Computed values

Task: estimate the r²SCAN50 result for Cs2YbCl4 (I4/mmm, tetragonal) (+0.75% (001) biaxial strain) (remark: doubtful: the step to a band edge, which was taken from another method's bands, may not hold here).
Answer: calculated band-gap energy 6.92 eV

Q: What does LDA give for GaAl2BSb4 (Pm, monoclinic)?
A: The calculated band-gap energy is 0.30 eV.

Task: estimate the LDA result for P2S3 (P-1) (on the lattice of As2S3).
Answer: calculated band-gap energy 1.61 eV

Task: estimate the HSE06+D3 result for Pb2MgI6 (P-31m, trigonal).
Answer: calculated band-gap energy 3.24 eV

Task: estimate the r²SCAN result for Rb2ThAu2Te4 (C2/m) (on the lattice of K2ThAu2Te4).
Answer: calculated band-gap energy 0.92 eV

Q: What does GGA-PBEsol give for Li2MgGeSe4 (I-4, tetragonal)?
A: The calculated band-gap energy is 1.99 eV.

Q: What does N12-SX give for Mg2Cd2SeTe3 (Amm2, orthorhombic)?
A: The calculated band-gap energy is 2.12 eV.

Task: estimate the MS-PBEl result for LiIr2Ge2 (I4/mmm, tetragonal).
Answer: calculated band-gap energy 0.00 eV

Task: estimate the HSE result for TiRhPtIn (I-4m2, tetragonal).
Answer: calculated band-gap energy 0.00 eV

Q: What does BLYP give for ScRhNiIn (F-43m)?
A: The calculated band-gap energy is 0.00 eV.

Q: What does GGA-PBEsol give for AgZrSe2 (P-3m1)?
A: The calculated band-gap energy is 0.00 eV.

Q: What does HSE give for Cs2SeN2 (R-3m, rhombohedral)?
A: The calculated band-gap energy is 2.20 eV.